Calculated properties

methylated amorphous SiO2 (a model of SiOCH), with 2.8 Si-CH3 and 1.4 OH per nm², carrying the product of O-H* + Ru(C6H6)(chd) → O-Ru(C6H6)(chd·H)*, reaction Ru(C6H6)(chd·H)* + H2 → RuH(C6H6)* + chd·H2, 1.45 nm² cell, gas at 10 Pa by transition-state theory on rev-vdW-DF2//r2SCAN+rVV10 (remark: not checked against measurements; a lower path may exist; an unconfirmed saddle; one patch of a glass that a learned potential made; the saddle may be that of another motion; the slab may have a lower form; with estimated vibrations) -> log10 of the net turnover frequency in s⁻¹ at 150 °C, neglecting competing reactions -12.0, log10 of the net turnover frequency in s⁻¹ at 250 °C, neglecting competing reactions -8.9, log10 of the net turnover frequency in s⁻¹ at 350 °C, neglecting competing reactions -6.8, log10 of the net turnover frequency in s⁻¹ at 450 °C, neglecting competing reactions -5.2
amorphous InGaZnO4 cooled from the melt at 3 K/ps, O atom (neighbours Ga at 1.80 Å (which has 3 O), Ga at 1.87 Å (4 O), In at 2.37 Å (5 O); 2.24 Å from the defect) at an O vacancy (charge +1; the missing O was bonded to 2 In, 1 Ga and 1 Zn; nearest metals Ga at 1.6 Å, Zn at 2.0 Å, In at 2.1 Å, In at 2.5 Å and Zn at 3.3 Å) by HSE06 on r2SCAN geometries (remark: not checked against measurements; a learned potential made the glass; this form is never the stable one in HSE06) -> isotropic component of the ¹⁷O hyperfine tensor -36.9 MHz, principal ¹⁷O hyperfine coupling constant of smallest magnitude -24.6 MHz, oxygen-17 principal hyperfine parameter A of intermediate magnitude -25.2 MHz, largest-magnitude principal component of the oxygen-17 hyperfine interaction -60.8 MHz
unimolecular decomposition of WOBr(g) to WBr(g) and O(g) by PBE0-D3(BJ)//ωB97X-D3(BJ) (remark: not checked against measurements) -> BDE at 0 K 7.32 eV
bare W(110) slab, 2,2,6,6-tetramethyl-3,5-heptanedione (enol) adsorbed, 1.48 nm² cell by r2SCAN+rVV10 -> d(O_ads–W_surf), shortest 2.00 angstrom, d(C_ads–W_surf), shortest 2.20 angstrom, maximum C-O bond elongation upon adsorption 18 %, adsorbate net charge from Bader analysis -1.43 e
tetragonal (P42/nmc) Hf0.75Zr0.25O2 with Ba on 3.12% of the cation sites and compensating vacancies on 1.56% of the O sites, stress-free, one quasi-random Hf23Zr8BaO63 cell by r2SCAN+rVV10 (remark: the tetragonal cell is distorted, and is tetragonal only on average) -> calculated density 9.281 g/cm3, effective polar-mode frequency 231 cm⁻¹
TaAs [I4_1md], unsupported Ø 0.43 nm nanowire with [110] axial orientation, made, 4 atoms per repeat, as Ta2As2 by RPBE on rescaled r2SCAN geometries (remark: not checked against measurements) -> energy per atom relative to the bulk crystal at 0 K 1.500 eV atom⁻¹, excess energy normalized by the nominal surface area at 0 K 1.45 J/m2
HF on bare tetragonal rutile GeO2(110), coverage 0.93 per nm², reacted: split into F (on Ge) and H (on O), 1 F-H bond opened by ωB97M-V//r2SCAN+rVV10 (remark: not checked against measurements; depends on the slab's thickness) -> ΔE_ads, reactive, from the gas phase (exothermic < 0) -1.92 eV
amorphous In-Ga-Zn oxide (In:Ga:Zn = 2:1:1), O atom (neighbours Zn at 1.93 Å (which has 4 O), In at 2.09 Å (6 O), In at 2.13 Å (5 O); 2.47 Å from the defect) at interstitial H (charge -1; as H on metal; nearest metals In at 1.8 Å, In at 2.3 Å, Zn at 2.4 Å, Zn at 3.0 Å and Zn at 3.1 Å) by HSE06 ΔSCF on r2SCAN geometries (remark: not checked against measurements; a learned potential made the glass; usually not the lowest form at this charge; without the cell's charged background, about 0.2 eV higher per unit of positive charge) -> oxygen 1s core-level binding energy minus its mean value in the film without defects -0.73 eV
hydrogenated amorphous silicon, with 10% H (modelled as H12Si108), one Ne atom, at one cell's bottleneck, in a ring of 8 Si atoms, centred 2.29 Å from the nearest atom of the undisturbed glass, closest contact Ne to Si 2.47 Å by r2SCAN on r2SCAN+rVV10 geometries (remark: not checked against measurements; a learned potential made the glass) -> activation energy for permeation, from the gas phase to the top of the easiest path through the glass 2.21 eV, ETS − E_min for diffusion (TS: highest point of the easiest path through the glass, min: lowest-energy site) 1.95 eV
BeRh [Pm-3m] by RPBE + Boltzmann transport with electron-phonon scattering (remark: the same calculation in r2SCAN missed its lab check) -> resistivity due to electron-phonon scattering at 295 K 6.63 μΩ cm, λ_mfp at 295 K, from ρλ/ρe-ph 8.31 nm
the reaction CH3F* → CH3* + F* on Al-terminated γ-TiAl(110) by rev-vdW-DF2 (remark: this method missed its lab check; the program warned about an electronic state) -> Ea from the adsorbed reactant 0.56 eV, apparent activation energy relative to the gas-phase reactant 0.28 eV
2L α-In2Se3 (tetrahedral sides outward, AbBcA/BaCcB → AbBcA/CbAaC sliding), under a vertical pressure of 2 GPa, sites lettered from the bottom, anions in capitals by r2SCAN+rVV10 (remark: not checked against measurements) -> magnitude of the electrostatic potential step across a lone α-In2Se3 layer on this lattice 1.364 V